crystal	space group	theory	remark	result
I4/mcm TlInSe2(100) on R-3m KLaTe2(0001)	-	r²SCAN+rVV10	-	W_sep 0.218 J/m²; shortest nearest-neighbor distance across the interface 3.27 angstrom; interface dipole (ID) 1.70 eV
NdCd(100) (Pm-3m)/ZnO(11-20) (P63mc) interface	-	r²SCAN+rVV10	-	shortest nearest-neighbor distance across the interface 2.21 angstrom; interface dipole (ID) -1.77 eV
LuNbO4(010) (C2/c)/BiVO4(010) (C2/c) interface	-	r²SCAN+rVV10	-	W_sep 1.90 J/m²; shortest nearest-neighbor distance across the interface 2.32 angstrom; interface dipole (ID) -0.212 eV
In0.5Al0.3125Ga0.1875As/In0.5625Ga0.4375As0.3125P0.6875 on InP(001)	-	HSE06 with spin–orbit coupling	-	band offset CBM(In0.5625Ga0.4375As0.3125P0.6875) − CBM(In0.5Al0.3125Ga0.1875As) 0.00177 eV; band offset VBM(In0.5Al0.3125Ga0.1875As) − VBM(In0.5625Ga0.4375As0.3125P0.6875) 0.0102 eV; computed band gap of In0.5Al0.3125Ga0.1875As 1.11 eV; computed band gap of In0.5625Ga0.4375As0.3125P0.6875 1.13 eV
I41md NbAs(101) on Pnma YF3(010)	-	r²SCAN+rVV10	-	shortest nearest-neighbor distance across the interface 2.12 angstrom; interface dipole (ID) 0.556 eV
Fm-3m MnS(100) on P42/mnm SnO2(100)	-	r²SCAN+rVV10 with HSE06 band edges	-	band offset VBM(MnS) − VBM(SnO2) 2.97 eV; band offset CBM(MnS) − CBM(SnO2) 2.94 eV
AlOCl/MoSe2 vdW heterojunction	-	r²SCAN+rVV10 with HSE06 band edges	this method failed a lab check: barrier for holes	band offset VBM(MoSe2) − VBM(AlOCl) 3.29 eV
Ba3P14(010) (P21/c)/MgSe2(100) (Pa-3) interface	-	r²SCAN+rVV10	-	W_sep 0.440 J/m²; shortest nearest-neighbor distance across the interface 2.27 angstrom; interface dipole (ID) -0.152 eV
KYS2(10-14) (R-3m)/SiC(110) (F-43m) interface	-	r²SCAN+rVV10	-	W_sep 1.33 J/m²; shortest nearest-neighbor distance across the interface 2.30 angstrom; interface dipole (ID) -2.05 eV
LiH(100) (Fm-3m)/TiO2(100) (P42/mnm) interface	-	r²SCAN+rVV10	-	W_sep 0.908 J/m²; shortest nearest-neighbor distance across the interface 1.79 angstrom; interface dipole (ID) -1.71 eV
Pt2Si(112) (I4/mmm)/CdP2(100) (Pna21) interface	-	r²SCAN+rVV10	-	shortest nearest-neighbor distance across the interface 2.31 angstrom; interface dipole (ID) 1.21 eV
Pnma Ir2Si(100) on P-43m Cu3NbSe4(100)	-	r²SCAN+rVV10	this method failed a lab check: work of separation	W_sep 1.69 J/m²
NbB2 on GaP(001)	-	r²SCAN with HSE06 band edges	this method failed a lab check: a barrier's change between two contacts on one III–V crystal; this method failed a lab check: a barrier's change between two nitrides or other such compounds on Si or Ge	E_c − E_F at the interface 1.04 eV; E_F − E_v at the interface 1.19 eV
MoP(10-10) (P-6m2)/ZnF2(100) (P42/mnm) interface, lattice match 4	-	r²SCAN+rVV10	-	shortest nearest-neighbor distance across the interface 2.74 angstrom; interface dipole (ID) -1.13 eV
SiO2(100) (P43212)/NaI(100) (Fm-3m) interface, lattice match 3	-	r²SCAN+rVV10	-	W_sep 0.0982 J/m²; shortest nearest-neighbor distance across the interface 2.09 angstrom; interface dipole (ID) 0.641 eV
P63/mmc V2AlC(0001) on P-3m1 BaMg2Sb2(0001)	-	r²SCAN+rVV10	this method failed a lab check: work of separation	W_sep 2.48 J/m²
La2ZnO4	Pnma	DD-RSH-CAM with spin-orbit coupling	-	computed energy by which the lowest direct gap exceeds the band gap with the DD-RSH-CAM functional 0.03 eV
RhF3(01-12) (R-3c)/GaN(10-10) (P63mc) interface	-	r²SCAN+rVV10	-	W_sep 1.58 J/m²; shortest nearest-neighbor distance across the interface 1.85 angstrom; interface dipole (ID) 2.08 eV
Ag(110) (Fm-3m) on a Ba2Bi2O5(100) (P21/c) substrate	-	r²SCAN+rVV10 with HSE06 band edges	this method failed a lab check: a barrier's change between two metals on one substrate	E_c − E_F at the interface 0.673 eV; E_F − E_v at the interface 2.06 eV
Ti3Pt on top of Al2O3	-	r²SCAN	a learned potential made the glass	Φ_m,vac (separated metal slab) 3.63 eV; unrelaxed interfacial separation energy per unit area 3.52 J/m²
FePt(100) (P4/mmm)/YAlO3(001) (Pnma) interface	-	r²SCAN+rVV10	-	shortest nearest-neighbor distance across the interface 2.02 angstrom; interface dipole (ID) -0.0465 eV
P63/mmc Zn(0001) on I41/a SrWO4(001)	-	r²SCAN+rVV10	this method failed a lab check: work of separation	W_sep 0.393 J/m²
Cmce BaSiN2(010) on Pnma CaTiO3(001)	-	r²SCAN+rVV10 with HSE06 band edges	-	band offset VBM(BaSiN2) − VBM(CaTiO3) 3.31 eV; band offset CBM(BaSiN2) − CBM(CaTiO3) 3.52 eV
BaNbO3(100) (Pm-3m)/Cu(100) (Fm-3m) interface	-	r²SCAN+rVV10	-	W_sep 1.59 J/m²; shortest nearest-neighbor distance across the interface 2.24 angstrom; ΔΦ (BaNbO3 relative to Cu) -2.38 eV
Ni3Ge(110) (Pm-3m)/RbMnF3(110) (Pm-3m) interface	-	r²SCAN+rVV10	-	shortest nearest-neighbor distance across the interface 1.91 angstrom; interface dipole (ID) 0.284 eV
TiPtSn(110) (F-43m)/Si3N4(10-10) (P31c) interface	-	r²SCAN+rVV10	-	W_sep 2.58 J/m²; shortest nearest-neighbor distance across the interface 1.90 angstrom; interface dipole (ID) -1.95 eV
P-3m1 Zr5Te6(10-11) on Fm-3m LaP(100)	-	r²SCAN+rVV10 with HSE06 band edges	this method failed a lab check: a barrier's change between two metals on one substrate	E_c − E_F at the interface -0.402 eV; E_F − E_v at the interface 0.476 eV
interface of La0.5Y0.5ScO3 with NaTa0.75Nb0.25O3 (substrate: SrTiO3(001))	-	a dielectric-dependent hybrid with spin–orbit coupling	-	band offset VBM(La0.5Y0.5ScO3) − VBM(NaTa0.75Nb0.25O3) 0.440 eV; computed band gap of La0.5Y0.5ScO3 6.37 eV; computed band gap of NaTa0.75Nb0.25O3 4.07 eV
Ag(111) (Fm-3m) on a ZnP2(001) (P43212) substrate	-	r²SCAN+rVV10 with HSE06 band edges	this method failed a lab check: a barrier's change between two metals on one substrate	E_c − E_F at the interface 0.959 eV; E_F − E_v at the interface 1.17 eV
R-3m PtCoO2(0001) on Pnma BeAl2O4(010)	-	r²SCAN+rVV10 with HSE06 band edges	this method failed a lab check: a barrier's change between two metals on one substrate	E_c − E_F at the interface 4.91 eV; E_F − E_v at the interface 3.49 eV
TaSb2(001) (C2/m)/LaPd3(110) (Pm-3m) interface	-	r²SCAN+rVV10	-	W_sep 3.00 J/m²; shortest nearest-neighbor distance across the interface 2.46 angstrom; ΔΦ (TaSb2 relative to LaPd3) -0.459 eV
HoMg(100) (Pm-3m) on an AlGaN2(100) (Pmc21) [wurtzite (11-20)] substrate	-	r²SCAN+rVV10 with HSE06 band edges	this method failed a lab check: a barrier's change between two metals on one substrate; 4f levels left out	E_c − E_F at the interface 2.14 eV; E_F − E_v at the interface 2.24 eV